{"compound": "Hg3Cd8RuSe12", "space_group": "P1, #1", "method": "r²SCAN+rVV10", "maximum local magnetic moment [μB]": 1.25, "μ0M [T]": 0.03}